DFT results

DFT-HSE06 run on interstitial oxygen near the interface between amorphous HfO2 and the underlying amorphous InGa3Zn2O8, 0.0 Å into the amorphous HfO2 from interface 2, bonded to 2 O at charge +2, bonded to 2 Hf + 1 In + 1 Zn at charge -2, Fermi level at the VBM of amorphous InGa3Zn2O8, against O2 molecules (remark: one site in one model; includes a wider rearrangement of the stack; the defect moves or rebonds away from this site; not converged with the cell's size; not checked against measurements) finished: formation energy (charge -1) = 2.64 eV, formation energy (charge -2) = 4.16 eV
r2SCAN+rVV10//rev-vdW-DF2 run on NH2NH adsorbed on Mo(321) precovered with 3.6 N(CH3)2 per nm², 1.11 nm² cell (remark: the same calculation in rev-vdW-DF2 missed its lab check on clean surfaces) finished: formation energy (against NH3(g) and H2(g)) = 0.08 eV, change in adsorption energy from the clean surface (positive if weaker) = 0.43 eV
DD-PBE0 run on N_O in a-InGaZnO4, O site with nearest neighbors before doping at 1.88 and 1.96 Å (Ga), 2.08 Å (Zn) and 2.28 Å (In), EC − EF = 0, energies referred to ½N2 and ½O2 (remark: a learned potential made the glass; not checked against measurements, and a related check on crystals missed; one site in one model; includes a lasting rearrangement of the glass) finished: formation energy (charge +1) = 5.61 eV
optB88-vdW//rev-vdW-DF2 run on Ni(tmeda) adsorbed on Al-terminated NiAl(100), tmeda: tetramethylethylenediamine (remark: the same calculation in rev-vdW-DF2 missed its lab check) finished: formation energy (against Ni(s), CH4(g), NH3(g) and H2(g)) = 3.37 eV
r2SCAN+rVV10//rev-vdW-DF2 run on CHCHCHC adsorbed on the Ir (100) facet (remark: the same calculation in rev-vdW-DF2 missed its lab check) finished: formation energy (against CH4(g) and H2(g)) = 3.43 eV
DFT-HSE06 run on V_Si near the interface of HfO2 over SiO2 on Si0.75Ge0.25(001) biaxially strained to Si, 7.3 Å into the Si0.75Ge0.25 from interface 4, the lower (001) face of Si0.75Ge0.25 against SiO2, at a site bonded to 1 Ge + 3 Si, Fermi level at the VBM of Si0.75Ge0.25, against Si (remark: one site in one model; includes a wider rearrangement of the stack; not converged with the cell's size; not checked against measurements) finished: formation energy (charge -1) = 3.94 eV
DFT-HSE06 run on interstitial oxygen in amorphous indium gallium zinc oxide (In:Ga:Zn = 3:1:1), mean over 4 sites with 3 In around the defect's anion, Fermi level at the conduction band minimum, against ½O2 (remark: a learned potential made the glass; not checked against measurements, and a related check on crystals missed) finished: formation energy (charge -2) = -0.55 eV
rev-vdW-DF2 run on SiH3SiHSiH3* on Mo3Si(110) (Si-terminated) with 7.4 Br per nm² pre-adsorbed, lateral cell area: 1.35 nm² (remark: this method missed its lab check on clean surfaces; the layer rearranges into a higher form than its reference, and a lower one may exist) finished: formation energy (against SiH4(g) and H2(g)) = 0.57 eV
DFT-r2SCAN run on Cl_i defect in amorphous Ga-Zn oxide, cation ratio Ga:Zn = 5:1, site where it sits as a chloride ion in charge state -1, Cl bonded to two Zn atoms at 2.24 and 2.45 Å, EF at the CBM, relative to ½Cl2 (remark: a learned potential made the glass; not checked against measurements; one site in one model; includes a lasting rearrangement of the glass) finished: formation energy (charge -1) = -1.24 eV
HISS run on interstitial fluorine near the interface between amorphous HfO2 and the underlying amorphous InGaZn4O7, 4.6 Å into the amorphous HfO2 from interface 1, bonded to 2 Hf at charge +1, bonded to 3 Hf at charge -1, Fermi level at the VBM of amorphous InGaZn4O7, against F2 molecules (remark: one site in one model; includes a wider rearrangement of the stack; its depth differs with its charge; not checked against measurements) finished: formation energy (charge +1) = -3.63 eV
rev-vdW-DF2 run on SiH2Cl on Si-terminated tetragonal WSi2(112) with 8.0 preadsorbed Cl atoms per nm², lateral cell area: 1.24 nm² (remark: this method missed its lab check on clean surfaces; the surface itself rearranges; the layer rearranges into a higher form than its reference, and a lower one may exist; the layer has a lower arrangement that the search missed; may include a further rebuilding of the surface) finished: formation energy (against SiH4(g), HCl(g) and H2(g)) = -1.04 eV, change in adsorption energy from the clean surface (positive if weaker) = 0.66 eV
HISS run on V_O near the interfaces of a ZrO2/SiO2 bilayer on Si(001), 2.7 Å into the amorphous SiO2 from interface 3, the second interface of SiO2 with ZrO2, at a site bonded to 1 Si + 1 Zr, Fermi level at the VBM of Si, against O2 molecules (remark: one site in one model; not checked against measurements) finished: formation energy (charge +1) = 5.96 eV, formation energy (charge 0) = 6.62 eV